Simulation summary

formula  space group  system  method  remark  result
amorphous SiO2 with 4.1 OH per nm²  -  reaction O-H* + Ru(acac)2(CO)2 → O-Ru(acac)(CO)2* + Hacac (Ru(acac)2(CO)2 = bis(acetylacetonato)dicarbonylruthenium) at a full inhibitor layer of bis(dimethylamino)dimethylsilane (bound by SiMe2(NMe2)2 + H* → SiC4H12N* + C2H7N; 2.1 per nm²), less one molecule per cell,, 1.45 nm² cell, gas at 10 Pa  transition-state theory on ωB97M-V//r2SCAN+rVV10  not checked against measurements; one patch of a glass that a learned potential made; the reference layer relaxed to a lower form; the slab has a lower form; with estimated vibrations  log10 of the net rate per site in s⁻¹, ignoring competing reactions (150 °C) -10.1; log10 of the net rate per site in s⁻¹, ignoring competing reactions (250 °C) -8.6; log10 of the net rate per site in s⁻¹, ignoring competing reactions (350 °C) -7.7
bare Ru(0001)  -  N atom (bonded to 2 C and Ti, and to Ru of the surface; one of 3 alike) of intact adsorbed Ti(NMe2)4, coverage 0.99 per nm²  RPBE ΔSCF on r2SCAN+rVV10 geometries  its lab check passed, but had no case like this  core-level N 1s binding energy (from the Fermi level, calibrated to one measured line) 398.65 eV
regular Si-O bond near the interface of SiO2 on Si0.5Ge0.5(001) strained to Si  -  0.6 Å into the Si0.5Ge0.5 from interface 1, total charge 0, reaction: Si-O + H2 → Si-H + H-O  HISS  one path at one site in one model; not checked against measurements  reverse barrier 0.86 eV
N-doped amorphous In-Zn-O (one N_O, In:Zn = 2:1)  -  O site originally coordinated by three In at 2.09, 2.22 and 2.25 Å and one Zn at 2.47 Å  r²SCAN  a learned potential made the glass; not checked against measurements, and a related check on crystals missed; one site in one model; includes a lasting rearrangement of the glass  transition level above valence band (+1/-1) 1.04 eV
film of HfO2 on SiO2-covered Si(110)  -  Si atom (bonded to 4 O at 1.58 to 1.81 Å; 3.3 Å from the defect's centre; 1.3 Å into the amorphous SiO2 from the Si/SiO2 interface at the channel's upper face) at a Si dangling bond (backed by three Si, a centre of the Pb family) (charge +1; 0.5 Å into the Si from the Si/SiO2 interface at the channel's upper face) in a stack  HSE06 ΔSCF  atoms' shifts narrowly missed their lab check; one small model of the interface; the frozen core made Si's shifts 12% too large in test molecules; includes this model's interface dipole  core-level Si 2p binding-energy shift (relative to the mean line inside the Si without the defect) 3.88 eV
anatase (titanium dioxide)  -  complex formed by a substitutional F impurity at the O site and a H interstitial defect (F_O–H_i), charge state +2  r²SCAN  such values missed their lab check  initial-state O 1s binding-energy shift from the perfect crystal (one atom 2.0 Å from the defect's centre) 0.91 eV; initial-state O 1s binding-energy shift from the perfect crystal (one atom 2.1 Å from the defect's centre) 0.08 eV; initial-state O 1s binding-energy shift from the perfect crystal (one atom 2.2 Å from the defect's centre) 0.09 eV; initial-state O 1s binding-energy shift from the perfect crystal (one atom 2.7 Å from the defect's centre) 0.14 eV; initial-state O 1s binding-energy shift from the perfect crystal (one atom 3.0 Å from the defect's centre) 0.12 eV; initial-state O 1s binding-energy shift from the perfect crystal (mean over 2 atoms 3.6 Å from the defect's centre) 0.21 eV
amorphous InGaZnO4 of low density (5.53 g/cm³)  -  In atom (bonded to 6 O at 2.09 to 2.49 Å), defect-free, quenched sample 1  r2SCAN with semicore states  such values missed their lab check, which had only other elements; a learned potential made the glass  quadrupole coupling C_Q of ¹¹⁵In -256 MHz
ruthenium aluminide  Pm-3m  randomly placed Al vacancies, Al-site fraction 6%, overall site fraction 2.8/100, no phonons, direction-averaged  LDA + Kubo-Greenwood on PBEsol geometries  not checked against measurements; run without spin, though such a defect may be magnetic  residual resistivity 16.6 μΩ cm; residual resistivity per defect concentration 5.9 μΩ cm per % of sites
pristine iridium (111) substrate  -  C atom (bonded to 3 H and C; one of 2 alike) of intact adsorbed acetone, 0.98 nm⁻² coverage  PBEsol ΔSCF on r2SCAN+rVV10 geometries  -  core-level C 1s binding energy (from the Fermi level, calibrated to one measured line) 284.62 eV
the reaction RuCl* + H* → Ru* + HCl* on Ru/Si-terminated CsCl-type RuSi(110)  -  -  rev-vdW-DF2  -  Ru-Cl distance in the transition state (breaking bond) 4.37 Å; Cl-H distance in the transition state (forming bond) 1.32 Å; magnitude of the transition state's imaginary frequency (rigid slab) 18 cm-1; net Bader charge on the adsorbate in the transition state -0.70 e; zero-point correction to the forward barrier -0.01 eV
gas-phase reaction RuF5 + SiH4 → RuHF4 + SiH3F  -  -  transition-state theory on CCSD(T)//PBE0-D3(BJ)  not checked against measurements; the reactants first form a complex; oxidative addition wasn't searched  log10 of the rate per molecule in s⁻¹ under 100 Pa of the co-reactant (400 °C) 6.8
rutile TiO2 supercell (8 formula units) with 4 Ge substituting for Ti  -  one special quasirandom structure, stress-free, monoclinic Cm, axes of the ideal rutile cell ordered a ≤ b  DFT-LDA  the same calculation in r2SCAN+rVV10 missed its lab check; the cell is polar, so this may be a frozen ferroelectric's response; undoped rutile TiO2 comes out much too soft  soft-mode frequency along a 76 cm-1; soft-mode frequency along b 76 cm-1; soft-mode frequency along c 171 cm-1; soft-mode share of the ionic permittivity along a 0.27; soft-mode share of the ionic permittivity along b 0.27; soft-mode share of the ionic permittivity along c 0.15
amorphous In-Ga-Zn oxide (In:Ga:Zn = 10:1:1)  -  In atom (bonded to 5 O; 3.62 Å from the defect) at an O vacancy holding one H (charge -1; as H on metal; the missing O was bonded to 3 In; nearest metals Ga at 1.6 Å, In at 2.1 Å, In at 2.1 Å, In at 2.2 Å and In at 3.9 Å)  r²SCAN  such values missed their lab check, which had only other elements; a learned potential made the glass; it may ionize in a larger cell; metals trap two of the electrons, and in HSE06 such forms are almost never as stable as charge +1  quadrupole coupling C_Q of ¹¹⁵In 199 MHz; field-gradient asymmetry η 0.51
Pt7Cu  Fm-3m  r2SCAN structure  GGA-PBEsol  -  mean Fermi velocity 5.28 ×10⁵ m/s
gallium arsenide  -  complex formed by a substitutional N impurity at the As site and a Ga vacancy defect (NAs–VGa), charge -3, atom: N with 3 Ga at 1.92 Å, part of the defect  r2SCAN ΔSCF  such values missed their lab check; one k-point can split like atoms by about 0.3 eV  core-level N 1s binding-energy shift (relative to N on As's site at charge 0) -1.85 eV; initial-state part of the N 1s shift (relative to N on As's site at charge 0) -2.07 eV; final-state (screening) part of the N 1s shift (relative to N on As's site at charge 0) 0.22 eV
gas-phase reaction Ni(EtCp)2 → Ni(EtCp) + EtCp  -  -  PBE0-D3(BJ)  -  shortest Ni-C distance to the leaving ligand in the reactant 2.176 Å; longest Ni-C distance to the leaving ligand in the reactant 2.189 Å; total Wiberg-Mayer bond order to the leaving ligand 0.89; Bader charge on the leaving ligand in the reactant -0.42 e; electronic dissociation energy to unrelaxed fragments 384 kJ/mol